Calculated properties

compound, space group, case, theory, result, measured
CSi3, P-4m2, -, r²SCAN, density 2.719 g/cm³; mean distance to the nearest neighbour 2.061 Å; lattice constant a 3.429 Å; lattice constant c 5.001 Å; mean distance from the C site to its 4 nearest neighbours 1.992 Å, -
CsRb3Pb4I12, Pm, -, GGA-PBEsol, density 5.373 g/cm³; mean distance to the nearest neighbour 3.279 Å; lattice constant a 10.33 Å; lattice constant b 4.733 Å; lattice constant c 17.32 Å; β of the conventional cell 90.01 °, -
rock-salt YN, Fm-3m, -1.5% uniaxial strain along [001], HSE, density 5.926 g/cm³; mean distance to the nearest neighbour 2.404 Å; shortest distance from N to its first shell of neighbours 2.404 Å; longest distance from N to its first shell of neighbours 2.449 Å; mean transverse strain 0.329 %, unstrained YN (Fm-3m): density 5.89 g/cm³ (X-ray density)
InGa2NPAs, P1, -, r²SCAN, density 5.415 g/cm³; mean distance to the nearest neighbour 2.164 Å; lattice constant a 6.479 Å; lattice constant b 6.492 Å; lattice constant c 6.609 Å; mean distance from Ga to its nearest neighbour 2.041 Å, -
Sc3N, P63/mcm, -, r²SCAN, density 3.223 g/cm³; mean distance to the nearest neighbour 2.207 Å; lattice constant a 5.681 Å; lattice constant c 5.488 Å; mean distance from the N site to its 6 nearest neighbours 2.207 Å, -
Hf2CuH2, I4/mmm, -, r²SCAN, density 11.76 g/cm³; mean distance to the nearest neighbour 2.205 Å; lattice constant a 3.199 Å; lattice constant c 11.65 Å; mean distance from the Cu site to its 20 nearest neighbours 3.081 Å, -
CeZn2GaAl, Imm2, -, GGA-PBEsol, density 6.662 g/cm³; mean distance to the nearest neighbour 2.592 Å; lattice constant a 4.145 Å; lattice constant b 4.145 Å; lattice constant c 10.67 Å; mean distance from the Ce site to its 16 nearest neighbours 3.273 Å, -
LiRhSe2, R-3m, -, r²SCAN, density 6.044 g/cm³; mean distance to the nearest neighbour 2.580 Å; lattice constant a 3.727 Å; lattice constant c 18.35 Å; mean distance from the Li site to its 6 nearest neighbours 2.778 Å, -
Ti4CuC2Sb, P-6m2, -, r²SCAN, density 5.998 g/cm³; mean distance to the nearest neighbour 2.300 Å; lattice constant a 3.128 Å; lattice constant c 13.10 Å; mean distance from the Cu site to its 12 nearest neighbours 2.916 Å, -
Sr2SSe, R3m, -, r²SCAN, density 4.036 g/cm³; mean distance to the nearest neighbour 3.058 Å; lattice constant a 4.273 Å; lattice constant c 22.34 Å; shortest distance from Sr to another atom 3.024 Å, -
PdB, Cmcm, -, r²SCAN, density 9.333 g/cm³; mean distance to the nearest neighbour 2.010 Å; lattice constant a 3.474 Å; lattice constant b 7.673 Å; lattice constant c 3.130 Å; mean distance from the Pd site to its 7 nearest neighbours 2.405 Å, -
CaCN2, P63/mmc, -, r²SCAN, density 2.282 g/cm³; mean distance to the nearest neighbour 1.539 Å; lattice constant a 3.688 Å; lattice constant c 9.894 Å; mean distance from the Ca site to its 6 nearest neighbours 2.466 Å, CaCN2 (R-3m): density 2.29 g/cm³ (given as specific gravity)